1. amorphous TiO2 with 4.1×10¹⁴ OH/cm², H2 adsorbed on a full inhibitor layer of trimethoxy(propyl)silane (bound by Si(nPr)(OMe)3 + H* → SiC5H13O2* + CH4O; 2.0 per nm²), 1.46 nm² cell, gas at 10 Pa: transition-state theory on ωB97M-V//r2SCAN+rVV10 (remark: r2SCAN+rVV10 missed its lab check on layers' densities and losses; one patch of a glass that a learned potential made) log10 θeq of the intact molecule at 250 °C, neglecting reactions -8.6
2. a-GaZnO (Ga:Zn = 5:1), O atom (bonded to 2 Ga and 1 Zn; 3.04 Å from the defect) at an O vacancy holding two H (charge +2; as one H on metal and a hydroxyl; the missing O was bonded to 3 Ga; nearest metals Ga at 1.8 Å, Ga at 1.9 Å, Ga at 2.2 Å, Ga at 3.4 Å and Ga at 3.7 Å): HSE06 on r2SCAN geometries (remark: such values missed their lab check; a learned potential made the glass) C_Q(¹⁷O) 4.70 MHz